Calculated properties

[harmonic transition-state theory on RPBE//rev-vdW-DF2] C2H4(ads) → 2 CH2(ads) on HfN(100) with Hf/N termination: log10 of the forward rate constant in s⁻¹ at 200 °C = -4.9, log10 of the forward rate constant in s⁻¹ at 300 °C = -1.8, log10 of the forward rate constant in s⁻¹ at 400 °C = 0.5, log10 of the reverse reaction rate per site in s⁻¹ at unit coverages and 300 °C = 5.1, log10 of the reactive sticking coefficient at 300 °C = -13.4
[harmonic transition-state theory on optB88-vdW//rev-vdW-DF2] the reaction HI* → H* + I* on Al/Cu-terminated θ-CuAl2(101) (remark: the same calculation in rev-vdW-DF2 missed its lab check on barriers; the saddle is mainly another motion than the bond's breaking): log10 of the forward rate constant in s⁻¹ at 200 °C = 12.3, log10 of the forward rate constant in s⁻¹ at 300 °C = 12.4, log10 of the forward rate constant in s⁻¹ at 400 °C = 12.5, log10 of the reverse reaction rate per site in s⁻¹ at unit coverages and 300 °C = -1.2, log10 of the reactive sticking coefficient at 300 °C = -0.1
[harmonic transition-state theory on rev-vdW-DF2] reaction Ti(CH3CH(CH3)O)4* → Ti(CH3CH(CH3)O)3* + CH3CH(CH3)O* on Si-terminated C54-TiSi2(111) precovered with 8.8 Si per nm², surface cell area 1.82 nm² (remark: this method missed its lab check on clean surfaces' barriers; the search may have missed a lower arrangement of the layer; the path may rise further; only an estimate, as no saddle converged; may be too fast, as any rise to the separated fragments isn't counted): log10 of the forward rate constant in s⁻¹ at 200 °C = 8.3, log10 of the forward rate constant in s⁻¹ at 300 °C = 9.0, log10 of the forward rate constant in s⁻¹ at 400 °C = 9.5, log10 of the reactive sticking coefficient at 300 °C = 0.0
[harmonic transition-state theory on RPBE//rev-vdW-DF2] reaction AlCpCl* → Al(Cp)* + Cl* on Al/Ir-terminated IrAl(110) (remark: an adsorbate's ring lies on the surface, and has nearly left its metal): log10 of the forward rate constant in s⁻¹ at 200 °C = 6.2, log10 of the forward rate constant in s⁻¹ at 300 °C = 7.7, log10 of the forward rate constant in s⁻¹ at 400 °C = 8.8
[harmonic transition-state theory on r2SCAN+rVV10//rev-vdW-DF2] SiH3N(CH3)2(ads) → SiH2N(CH3)2(ads) + H(ads) on Me-amd-precovered (1.9 nm⁻²) Ni/Si-terminated NiSi(111), 1.54 nm² cell, Me-amd: N,N'-dimethylacetamidinate (remark: the same calculation in rev-vdW-DF2 missed its lab check on clean surfaces' barriers; the layer rearranges into a higher form than its reference, and a lower one may exist; an adsorbed state may be short-lived; the search may have missed a lower arrangement of the layer; may be too fast, as any rise to the separated fragments isn't counted): log10 of the forward rate constant in s⁻¹ at 200 °C = 9.6, log10 of the forward rate constant in s⁻¹ at 300 °C = 10.2, log10 of the forward rate constant in s⁻¹ at 400 °C = 10.7
[harmonic transition-state theory on rev-vdW-DF2] HCOOH* dissociation to HCOO* + H* on CO/Mo(321) with 9.0 CO species/nm², surface cell area 1.11 nm² (remark: this method missed its lab check on clean surfaces' barriers; the surface itself rearranges; the layer has a lower arrangement that the search missed; the search may have missed a lower arrangement of the layer): log10 of the forward rate constant in s⁻¹ at 200 °C = 6.0, log10 of the forward rate constant in s⁻¹ at 300 °C = 7.2, log10 of the forward rate constant in s⁻¹ at 400 °C = 8.1
[harmonic transition-state theory on rev-vdW-DF2] AlF2(ads) → AlF(ads) + F(ads) on RuAl(110) with mixed Al/Ru termination (remark: this method missed its lab check on barriers): log10 of the forward rate constant in s⁻¹ at 200 °C = 8.3, log10 of the forward rate constant in s⁻¹ at 300 °C = 9.1, log10 of the forward rate constant in s⁻¹ at 400 °C = 9.7, log10 of the reverse reaction rate per site in s⁻¹ at unit coverages and 300 °C = 12.3
[harmonic transition-state theory on RPBE//rev-vdW-DF2] reaction Ir(C2H4)2(Cp)* + O* → Ir(cyclo[CCHCHCHCH])(C2H4)2* + OH* on Ir(211) (remark: an adsorbate's ring lies on the surface, and has nearly left its metal; the barrier may be too low, as DFT didn't follow the whole path; the barrier may be far too high, as the path may not begin at the reactant's lowest pose): log10 k_fwd (s⁻¹ per site, unit coverages) at 200 °C = -7.5, log10 k_fwd (s⁻¹ per site, unit coverages) at 300 °C = -3.9, log10 k_fwd (s⁻¹ per site, unit coverages) at 400 °C = -1.4, log10 of the reverse reaction rate per site in s⁻¹ at unit coverages and 300 °C = -7.5
[harmonic transition-state theory on rev-vdW-DF2] Ti(CH3)(ads) → Ti(CH2)(ads) + H(ads) on Ti5Si3(0001) with mixed Si/Ti termination (remark: this method missed its lab check on barriers; the program warned about an electronic state): log10 of the forward rate constant in s⁻¹ at 200 °C = 6.0, log10 of the forward rate constant in s⁻¹ at 300 °C = 7.1, log10 of the forward rate constant in s⁻¹ at 400 °C = 7.9, log10 of the reverse reaction rate per site in s⁻¹ at unit coverages and 300 °C = -1.2
[harmonic transition-state theory on rev-vdW-DF2] reaction RhCl3* + H* → RhCl2* + HCl* on Si-terminated MnP-type RhSi(011) (axes b < a < c) precovered with 15.2 H per nm², surface cell area 1.58 nm² (remark: this method missed its lab check on clean surfaces' barriers; an adsorbed state may be short-lived; the barrier may be too low, as DFT didn't follow the whole path; a lower path may have been missed; may be too fast, as any rise to the separated fragments isn't counted): log10 k_fwd (s⁻¹ per site, unit coverages) at 200 °C = 2.1, log10 k_fwd (s⁻¹ per site, unit coverages) at 300 °C = 4.3, log10 k_fwd (s⁻¹ per site, unit coverages) at 400 °C = 5.8
[harmonic transition-state theory on r2SCAN+rVV10//rev-vdW-DF2] reaction Al(CH3CH(CH2)CH3)(dmap)* → Al(CH3CH(CH2)CH3)* + dmap* on Al/Cu-terminated η2-CuAl(001) (axes b < c < a), dmap: 1-dimethylamino-2-propoxide (remark: the same calculation in rev-vdW-DF2 missed its lab check on barriers; DFT didn't follow the whole path): log10 of the forward rate constant in s⁻¹ at 200 °C = -3.6, log10 of the forward rate constant in s⁻¹ at 300 °C = -0.7, log10 of the forward rate constant in s⁻¹ at 400 °C = 1.4, log10 of the reverse reaction rate per site in s⁻¹ at unit coverages and 300 °C = 4.6
[harmonic transition-state theory on optB88-vdW//rev-vdW-DF2] scission of surface-bound Zn(C2H5)2 into surface-bound Zn(C2H5) and C2H5 on Ru(0001) predosed with Zn to 15.7 atoms/nm², surface cell area 1.02 nm² (remark: the same calculation in rev-vdW-DF2 missed its lab check on clean surfaces' barriers; may be too fast, as any rise to the separated fragments isn't counted): log10 of the forward rate constant in s⁻¹ at 200 °C = 10.2, log10 of the forward rate constant in s⁻¹ at 300 °C = 10.5, log10 of the forward rate constant in s⁻¹ at 400 °C = 10.7, log10 of the reactive sticking coefficient at 300 °C = -0.8
[harmonic transition-state theory on RPBE//rev-vdW-DF2] SiH3CH3(ads) → SiH2CH3(ads) + H(ads) on iPr-dad-precovered (0.6 nm⁻²) Co/Si-terminated CoSi(100), 1.56 nm² cell, iPr-dad: 1,4-diisopropyl-1,4-diazabutadiene (remark: an adsorbed state may be short-lived; it may split as it lands): log10 of the forward rate constant in s⁻¹ at 200 °C = 10.0, log10 of the forward rate constant in s⁻¹ at 300 °C = 10.6, log10 of the forward rate constant in s⁻¹ at 400 °C = 11.0
[harmonic transition-state theory on rev-vdW-DF2] decomposition of adsorbed SiHI to adsorbed SiH and adsorbed I on silicon-terminated HfSi(210) (indexed with b < c < a) (remark: this method missed its lab check on barriers): log10 of the forward rate constant in s⁻¹ at 200 °C = 11.3, log10 of the forward rate constant in s⁻¹ at 300 °C = 11.6, log10 of the forward rate constant in s⁻¹ at 400 °C = 11.7, log10 of the reverse reaction rate per site in s⁻¹ at unit coverages and 300 °C = 11.7
[harmonic transition-state theory on rev-vdW-DF2] elementary step CH3N(CH3)CHCH* + * → N(CH3)2* + C2H2* on Al-terminated NiAl(100) (remark: this method missed its lab check on barriers): log10 of the forward rate constant in s⁻¹ at 200 °C = 9.1, log10 of the forward rate constant in s⁻¹ at 300 °C = 10.1, log10 of the forward rate constant in s⁻¹ at 400 °C = 10.8, log10 of the reverse reaction rate per site in s⁻¹ at unit coverages and 300 °C = 4.5
[harmonic transition-state theory on r2SCAN+rVV10//rev-vdW-DF2] SiBr3I(a) → SiBr2I(a) + Br(a) on the Si-terminated (110) face of Mo5Si3 (remark: the same calculation in rev-vdW-DF2 missed its lab check on barriers; DFT didn't follow the whole path): log10 of the forward rate constant in s⁻¹ at 200 °C = 10.6, log10 of the forward rate constant in s⁻¹ at 300 °C = 11.0, log10 of the forward rate constant in s⁻¹ at 400 °C = 11.2, log10 of the reverse reaction rate per site in s⁻¹ at unit coverages and 300 °C = -4.2, log10 of the reactive sticking coefficient at 300 °C = -0.2
[harmonic transition-state theory on r2SCAN+rVV10//rev-vdW-DF2] elementary step cyclo[CH(SiI2)CHCHCHCH]_ads → Cp_ads + SiI2_ads at the cobalt/silicon-terminated CoSi2(110) surface (remark: the same calculation in rev-vdW-DF2 missed its lab check on barriers; further bonds break past the saddle): log10 of the forward rate constant in s⁻¹ at 200 °C = 5.2, log10 of the forward rate constant in s⁻¹ at 300 °C = 6.6, log10 of the forward rate constant in s⁻¹ at 400 °C = 7.5
[harmonic transition-state theory on RPBE//rev-vdW-DF2] reaction Rh(CH2CHCHCH2)(Cp)* → Rh(CH2CHCCH2)(Cp)* + H* on Rh(111) precovered with 7.6 CO per nm², surface cell area 1.57 nm² (remark: an adsorbate's ring lies on the surface, and has nearly left its metal; may be too fast, as any rise to the separated fragments isn't counted; the reactant is unbound in this method, so this means little): log10 of the forward rate constant in s⁻¹ at 200 °C = -2.2, log10 of the forward rate constant in s⁻¹ at 300 °C = 0.5, log10 of the forward rate constant in s⁻¹ at 400 °C = 2.4
[harmonic transition-state theory on RPBE//rev-vdW-DF2] reaction Sc(MeCp)3* → Sc(cyclo[C(CH2)CHCHCHCH])(MeCp)2* + H* on Al/Sc-terminated Al3Sc(111) precovered with 2.5 CH3CH(CH2)CH3 per nm², surface cell area 2.03 nm² (remark: the surface itself rearranges; the layer rearranges into a higher form than its reference, and a lower one may exist; may be too fast, as any rise to the separated fragments isn't counted; the reactant is unbound in this method, so this means little): log10 of the forward rate constant in s⁻¹ at 200 °C = -5.6, log10 of the forward rate constant in s⁻¹ at 300 °C = -2.4, log10 of the forward rate constant in s⁻¹ at 400 °C = -0.1
[harmonic transition-state theory on rev-vdW-DF2] dissociation of adsorbed PtF2 into adsorbed PtF and F on Pt(111) (remark: this method missed its lab check on barriers): log10 of the forward rate constant in s⁻¹ at 200 °C = 10.3, log10 of the forward rate constant in s⁻¹ at 300 °C = 10.8, log10 of the forward rate constant in s⁻¹ at 400 °C = 11.2, log10 of the reverse reaction rate per site in s⁻¹ at unit coverages and 300 °C = 9.6
[harmonic transition-state theory on rev-vdW-DF2] reaction AlH3(N(CH3)3)* → AlH2(N(CH3)3)* + H* on Al-terminated γ-TiAl(110) precovered with 6.6 I per nm², surface cell area 1.37 nm² (remark: this method missed its lab check on clean surfaces' barriers; the layer rearranges into a higher form than its reference, and a lower one may exist; it may split as it lands; the surface itself rearranges; may include a further rebuilding of the surface; no saddle was found on the path; may be too fast, as any rise to the separated fragments isn't counted): log10 of the forward rate constant in s⁻¹ at 200 °C = 12.2, log10 of the forward rate constant in s⁻¹ at 300 °C = 12.3, log10 of the forward rate constant in s⁻¹ at 400 °C = 12.5
[harmonic transition-state theory on RPBE//rev-vdW-DF2] dissociation of adsorbed CH3NC into CH2NC* and H* on Ni-terminated δ-Ni2Si(100) (lattice parameters b < a < c) bearing 15.3 Si atoms per nm², surface cell area 1.05 nm² (remark: the barrier may be too high, as the path starts above the reactants' lowest state; the surface itself rearranges): log10 of the forward rate constant in s⁻¹ at 200 °C = 2.5, log10 of the forward rate constant in s⁻¹ at 300 °C = 4.4, log10 of the forward rate constant in s⁻¹ at 400 °C = 5.7, log10 of the reverse reaction rate per site in s⁻¹ at unit coverages and 300 °C = 4.6
[harmonic transition-state theory on r2SCAN+rVV10//rev-vdW-DF2] SiH2Cl2* → SiH2Cl* + Cl* over Si-terminated tetragonal WSi2(112) in the presence of 4.8 CH3 per nm², surface cell area 1.24 nm² (remark: the same calculation in rev-vdW-DF2 missed its lab check on clean surfaces' barriers; the barrier may be too high, as the path starts above the reactants' lowest state; the layer rearranges into a higher form than its reference, and a lower one may exist): log10 of the forward rate constant in s⁻¹ at 200 °C = -7.1, log10 of the forward rate constant in s⁻¹ at 300 °C = -3.8, log10 of the forward rate constant in s⁻¹ at 400 °C = -1.5, base-10 logarithm of the reaction probability per incident gas molecule at 300 °C, if not blocked by the layer = -17.5
[harmonic transition-state theory on optB88-vdW//rev-vdW-DF2] reaction SiH3CH3* → CH3* + SiH3* on Ru/Si-terminated CsCl-type RuSi(110) precovered with 2.1 tmm per nm², 0.97 nm² cell, tmm: trimethylenemethane (remark: the same calculation in rev-vdW-DF2 missed its lab check on clean surfaces' barriers; it may split as it lands; the surface itself rearranges): log10 of the forward rate constant in s⁻¹ at 200 °C = -9.6, log10 of the forward rate constant in s⁻¹ at 300 °C = -5.7, log10 of the forward rate constant in s⁻¹ at 400 °C = -3.0